Computed values

According to r²SCAN, ordered W0.5Mo0.5Ge2 [No. 123] has a plasma frequency of 2.46 eV, a rms Fermi velocity of 4.85 ×10⁵ m/s, a resistivity times mean free path of 44.9 ×10⁻¹⁶ Ω m², a lowest plasma frequency of 2.25 eV, a highest plasma frequency of 2.82 eV and a resistivity times mean free path along best axis of 35.2 ×10⁻¹⁶ Ω m².
According to r²SCAN, Sn2PtNi5 [No. 139] has a plasma frequency of 1.78 eV, a rms Fermi velocity of 1.94 ×10⁵ m/s, a resistivity times mean free path of 32.5 ×10⁻¹⁶ Ω m², a lowest plasma frequency of 1.78 eV, a highest plasma frequency of 1.79 eV and a resistivity times mean free path along best axis of 30.1 ×10⁻¹⁶ Ω m².
According to r²SCAN, IrRu2Nb3 [No. 65] has a plasma frequency of 5.96 eV, a rms Fermi velocity of 4.36 ×10⁵ m/s, a resistivity times mean free path of 6.83 ×10⁻¹⁶ Ω m², a lowest plasma frequency of 5.67 eV, a highest plasma frequency of 6.25 eV and a resistivity times mean free path along best axis of 6.15 ×10⁻¹⁶ Ω m².
According to r²SCAN, Sn2Pd2Ba [No. 12] has a plasma frequency of 4.25 eV, a rms Fermi velocity of 5.80 ×10⁵ m/s, a resistivity times mean free path of 17.7 ×10⁻¹⁶ Ω m², a lowest plasma frequency of 3.79 eV, a highest plasma frequency of 4.61 eV and a resistivity times mean free path along best axis of 14.3 ×10⁻¹⁶ Ω m².
At the r²SCAN level, Cu13Zn3 [P-6m2] shows a plasma frequency of 7.65 eV, a rms Fermi velocity of 9.91 ×10⁵ m/s, a resistivity times mean free path of 8.69 ×10⁻¹⁶ Ω m², a lowest plasma frequency of 7.55 eV, a highest plasma frequency of 7.86 eV and a resistivity times mean free path along best axis of 8.37 ×10⁻¹⁶ Ω m².
According to r²SCAN, Pt6Ni2Co [No. 2] has a plasma frequency of 4.51 eV, a rms Fermi velocity of 3.42 ×10⁵ m/s, a resistivity times mean free path of 10.0 ×10⁻¹⁶ Ω m², a lowest plasma frequency of 4.16 eV, a highest plasma frequency of 4.86 eV and a resistivity times mean free path along best axis of 9.09 ×10⁻¹⁶ Ω m².
According to r²SCAN, ZnRuFeMo [No. 216] has a plasma frequency of 2.30 eV, a rms Fermi velocity of 1.91 ×10⁵ m/s and a resistivity times mean free path of 20.3 ×10⁻¹⁶ Ω m².
According to r²SCAN, Sn2AuNiLa [No. 129] has a plasma frequency of 4.67 eV, a rms Fermi velocity of 7.05 ×10⁵ m/s, a resistivity times mean free path of 16.6 ×10⁻¹⁶ Ω m², a lowest plasma frequency of 3.85 eV, a highest plasma frequency of 5.03 eV and a resistivity times mean free path along best axis of 14.1 ×10⁻¹⁶ Ω m².
At the r2SCAN+rVV10 level, CrBiSe2 [No. 11] shows a plasma frequency of 4.34 eV, a rms Fermi velocity of 11.0 ×10⁵ m/s, a resistivity times mean free path of 29.1 ×10⁻¹⁶ Ω m², a lowest plasma frequency of 0.93 eV, a highest plasma frequency of 5.46 eV and a resistivity times mean free path along best axis of 18.4 ×10⁻¹⁶ Ω m².
At the r²SCAN level, Sn4Pt3IrBa2 [No. 115] shows a plasma frequency of 4.05 eV, a rms Fermi velocity of 5.30 ×10⁵ m/s, a resistivity times mean free path of 16.6 ×10⁻¹⁶ Ω m², a lowest plasma frequency of 2.38 eV, a highest plasma frequency of 4.67 eV and a resistivity times mean free path along best axis of 12.2 ×10⁻¹⁶ Ω m².
According to r2SCAN+rVV10, KBaAg2Te4 [I4mm] has a plasma frequency of 4.48 eV, a rms Fermi velocity of 9.93 ×10⁵ m/s, a resistivity times mean free path of 32.7 ×10⁻¹⁶ Ω m², a lowest plasma frequency of 0.14 eV, a highest plasma frequency of 5.48 eV and a resistivity times mean free path along best axis of 21.8 ×10⁻¹⁶ Ω m².
At the r²SCAN level, Cu2SrSi2 [No. 139] shows a plasma frequency of 5.86 eV, a rms Fermi velocity of 8.60 ×10⁵ m/s, a resistivity times mean free path of 12.5 ×10⁻¹⁶ Ω m², a lowest plasma frequency of 5.45 eV, a highest plasma frequency of 6.62 eV and a resistivity times mean free path along best axis of 10.3 ×10⁻¹⁶ Ω m².